First-principles data

r2SCAN+rVV10 predicts that TiMoC2 [No. 160] has a computed band gap Eg of 0.00 eV.
DSH gives Ba2SiS4 [No. 11] (lattice fixed to that of Sr2SiS4) a computed band gap Eg of 4.59 eV.
LDA predicts that Ca4Zn2Ni3Ru [Cm] has a computed band gap Eg of 0.00 eV.
HSE06 gives ordered ZnSe0.25Te0.75 [No. 38] a computed band gap Eg of 1.69 eV.
LDA predicts that In5AlP4As2 [P3m1] (+1.6% biaxial strain in the (0001) plane) has a computed band gap Eg of 0.19 eV.
r2SCAN gives ZrRuRhGa [No. 216] (+1.12% shear deformation between [110] and [001]) a computed band gap Eg of 0.00 eV.
PBEsol predicts that ordered Sc0.8Al0.2N [No. 87] has a computed band gap Eg of 0.19 eV.
WC gives ordered Si0.5Sn0.5 [No. 25] a computed band gap Eg of 0.25 eV.